Calculated properties

crystal; space group; case; theory; remark; result
gallium tantalum carbide GaTaC2; P63mc; -; PBEsol; doubtful; hole mass (harmonic mean over directions) 4.059 m_e
sodium copper bromide NaCu2Br3; Cmcm; -; PBE; doubtful; hole mass (harmonic mean over directions) 2.235 m_e
scandium aluminum nitride Sc2AlN3; P-3m1; -; PBEsol; doubtful: the gap is so narrow that the bands may be inverted; hole mass (harmonic mean over directions) 0.425 m_e
hafnium tin oxide Hf2SnO6; P-3m1; -; PBEsol; -; hole mass (harmonic mean over directions) 0.979 m_e
Ba2 O6 Si1 Ti1; Fm-3m; -; r2SCAN+D3(BJ); doubtful; hole mass (harmonic mean over directions) 1.164 m_e
Zn5S3Se2; R3m; at 1 GPa; PBE; -; hole mass (harmonic mean over directions) 0.346 m_e
potassium cadmium phosphide K4CdP2; R-3m; -; PBEsol; -; hole mass (harmonic mean over directions) 2.226 m_e
Pb3LaTa3O12; R3m; -; WC; -; hole mass (harmonic mean over directions) 0.852 m_e
Al2 Ga4 P3 Sb3; P-4m2; -; PBE; doubtful: the gap is so narrow that the bands may be inverted; hole mass (harmonic mean over directions) 0.089 m_e
Ge1 N8 Si1 Sn2 Zn4; P1; (001) in-plane biaxial strain of -2%; PBE; -; "hole mass (harmonic mean over directions) 0.448 m_e; energy relative to the unstrained cell 9.607 meV/atom; mean in-plane stress, positive in tension -6.071 GPa"
Al2TeSe; R3m; -; rVV10; -; "hole mass (harmonic mean over directions) 0.311 m_e; shear modulus (Hill average) 16.14 GPa; Young's modulus (Hill average) 40.68 GPa; elastic constant C11 77.15 GPa; elastic constant C12 21.12 GPa"
demicheleite-(Br) (bismuth sulfobromide); Pnma; (100) in-plane biaxial strain of +1.5%; PBE+D3(BJ); doubtful; hole mass (harmonic mean over directions) 0.913 m_e